Ti$_{2}$HfN$_{3}$ (P-3m1), neutral Ti monovacancy, 24-atom supercell, referenced to the pure elements by PET-OMat-S (machine-learned potential) -> formation enthalpy 3.03 eV
OsRu3B8 (Amm2), neutral Ru vacancy (site 2 of 2), 36-atom cell, from the pure elements by r2SCAN (remark: doubtful: it includes the strain energy of another functional's geometry) -> formation enthalpy 3.47 eV
AuAgF$_{4}$ (I4/mcm), neutral Ag monovacancy, 24-atom supercell, referenced to the pure elements by PBEsol -> formation enthalpy 1.17 eV
WMo3Se2Te6 (Pmm2), neutral Te interstitial, 24-atom cell, from the pure elements by PET-MAD-S 1.6 (machine-learned potential) (remark: doubtful: it includes the strain energy of another functional's geometry) -> formation enthalpy 3.45 eV
InSc$_{4}$Y$_{3}$N$_{8}$ (Pm), neutral Y monovacancy (site 3 of 3), 32-atom supercell, referenced to the pure elements by PBEsol (remark: doubtful: it includes the strain energy of another functional's geometry) -> formation enthalpy 9.28 eV
GaIn$_{3}$O$_{6}$ (R3), neutral O monovacancy (site 2 of 2), 40-atom supercell, referenced to the pure elements by MACE-MPA-0+D3(BJ) (machine-learned potential) -> formation enthalpy 4.70 eV
ZnCoO$_{3}$ (R-3), neutral Co monovacancy, 40-atom supercell, referenced to the pure elements by SCAN (remark: doubtful: it includes the strain energy of another functional's geometry) -> formation enthalpy 6.96 eV
Al$_{9}$CuAg$_{2}$ (P4/mmm), neutral B interstitial, 24-atom supercell, referenced to the pure elements by PET-OMAD-S (machine-learned potential) -> formation enthalpy 0.78 eV
Pb$_{3}$GeSi$_{3}$C$_{5}$ (P3m1), neutral Ge-on-Pb antisite defect (site 2 of 3), 36-atom supercell, referenced to the pure elements by PET-OMat-S (machine-learned potential) -> formation enthalpy -2.27 eV
Zr$_{2}$HfS$_{6}$ (P-3m1), neutral Zr-on-Hf antisite defect, 36-atom supercell, referenced to the pure elements by PBEsol (remark: doubtful: it includes the strain energy of another functional's geometry) -> formation enthalpy 0.17 eV
AlGaSc$_{2}$O$_{6}$ (R3), neutral O monovacancy (site 2 of 2), 40-atom supercell, referenced to the pure elements by PBE (remark: doubtful: it includes the strain energy of another functional's geometry) -> formation enthalpy 5.18 eV
CuAuNi$_{2}$Fe$_{2}$ (Pm), neutral Cu-on-Ni antisite defect (next to 2 Au, 1 Cu, 3 Fe and 6 Ni), 36-atom supercell, referenced to the pure elements by PET-OMat-S (machine-learned potential) -> formation enthalpy 0.19 eV
SnSiC2 (P3m1), neutral Si vacancy (site 1 of 3), 36-atom cell, from the pure elements by PBEsol+D3(BJ) (remark: doubtful: it includes the strain energy of another functional's geometry) -> formation enthalpy 6.64 eV
rhombohedral graphite (C), neutral Li interstitial, referenced to the elemental phases, 32 atoms per supercell, biaxial ε$_{∥}$ = -0.75% in (0001) by MACE-MPA-0 (machine-learned potential) (remark: doubtful: it includes the strain energy of another functional's geometry) -> formation enthalpy 0.16 eV
Ta$_{2}$ZrSi$_{6}$ (C222), neutral Zr monovacancy, 36-atom supercell, referenced to the pure elements by PET-OMat-S (machine-learned potential) -> formation enthalpy 3.83 eV
Cd$_{2}$I$_{3}$Cl (R-3m), neutral Cl-on-I antisite defect, 24-atom supercell, referenced to the pure elements by r2SCAN+D3(BJ) -> formation enthalpy -0.59 eV
NaCl-type CaSe, neutral Ca monovacancy, Se-rich limit, 32-atom supercell by PBE (remark: doubtful: it includes the strain energy of another functional's geometry) -> formation enthalpy 2.40 eV
Ga2AlP2As (P3m1), neutral Ga interstitial, 24-atom cell, from the pure elements by r2SCAN (remark: doubtful: it includes the strain energy of another functional's geometry) -> formation enthalpy 3.54 eV
GeSi$_{7}$ (R3m), neutral H interstitial, in-plane biaxial strain of +1%, (0001) orientation (pseudocubic {111}), 32-atom simulation cell, elemental phases as reference by optB88-vdW (remark: doubtful: it includes the strain energy of another functional's geometry) -> formation enthalpy 1.73 eV
GaBP$_{2}$ (P3m1), neutral native B interstitial, 36-atom supercell, referenced to the pure elements by PBEsol -> formation enthalpy 2.79 eV
NbTi$_{2}$HfN$_{4}$ (P3m1), neutral Nb monovacancy, 32-atom supercell, referenced to the pure elements by PET-OMat-S (machine-learned potential) -> formation enthalpy 3.02 eV
Si-III, neutral O interstitial, 32-atom supercell, referenced to the pure elements by PBEsol -> formation enthalpy -3.01 eV
Al$_{4}$In$_{3}$Sr$_{11}$ (Fm-3m), neutral In-on-Sr antisite defect (6-fold site), 36-atom supercell, referenced to the pure elements by WC (remark: doubtful: it includes the strain energy of another functional's geometry) -> formation enthalpy 0.79 eV
WTe$_{2}$, neutral W-on-Te antisite defect in a sheet, W-rich limit, 36-atom supercell by SevenNet-l3i5 (machine-learned potential) -> formation enthalpy 2.30 eV